First-principles data

At the PBEsol level, In2GaAlO6 [R3, no. 146] shows a bulk modulus of 195 GPa.
According to MACE-MPA-0 (machine-learned potential), MnHfSi [Cmcm, no. 63] has a bulk modulus of 144 GPa.